hybrid DFT (HSE06) gives V_Si near the interface of HfO$_2$-capped SiO$_2$ on Si(110) (6.5 Å into the silicon beneath its SiO$_2$-covered top (110) surface (interface 1), position bonded to 4 Si) (remark: one site in one model; a nearby site is lower; a lower state of another sort isn't counted; this method missed its lab check; includes rebonding) an ε$_{vert}$(-1→-2) − E$_V$(Si) of 1.35 eV, an E(q = -2, geometry of q = -1) − E(q = -2, relaxed geometry) of 0.40 eV, an ε$_{vert}$(-2→-1) − E$_V$(Si) of 0.73 eV, an E(q = -1, geometry of q = -2) − E(q = -1, relaxed geometry) of 0.21 eV and a configuration-coordinate difference ΔQ between the -1 and -2 charge states of 6.3 amu^½ Å.